{"formula": "(001)-oriented Sr2Sn surface", "sg": "Pnma", "case": "15.0 Å thick film", "xc": "r2SCAN+D3(BJ)", "γ_surf [J/m^2]": 0.67}
{"formula": "UOS", "sg": "P4/nmm", "case": "(100) surface, 9.4 Å film", "xc": "DFT (PBEsol)", "γ_surf [J/m^2]": 1.03}
{"formula": "LiCaBi", "sg": "Pnma", "case": "(001) surface, 12.6 Å film", "xc": "hybrid DFT (HSE06)", "remark": "doubtful: it includes the strain energy of another functional's geometry", "γ_surf [J/m^2]": 0.71}
{"formula": "(11-20)-oriented YTlSSe surface", "sg": "P63mc", "case": "10.1 Å thick film", "xc": "r2SCAN+SOC", "remark": "doubtful: it includes the strain energy of another functional's geometry", "γ_surf [J/m^2]": 0.63}
{"formula": "(110)-oriented Na4InBr5 surface", "sg": "I4/m", "case": "13.5 Å thick film", "xc": "DFT (PBEsol)", "γ_surf [J/m^2]": 0.23}
{"formula": "(010)-oriented AuAg4Al surface", "sg": "Cmmm", "case": "12.5 Å thick film", "xc": "hybrid DFT (HSE06)", "remark": "doubtful: it includes the strain energy of another functional's geometry", "γ_surf [J/m^2]": 0.96}
{"formula": "(100)-oriented Nb2WSi2 surface", "sg": "P4/mbm", "case": "9.8 Å thick film", "xc": "DFT (LDA)", "remark": "doubtful: it includes the strain energy of another functional's geometry", "γ_surf [J/m^2]": 2.76}
{"formula": "ScNb2B4", "sg": "Immm", "case": "(100) surface, 7.8 Å film", "xc": "DFT (PBEsol)", "γ_surf [J/m^2]": 3.61}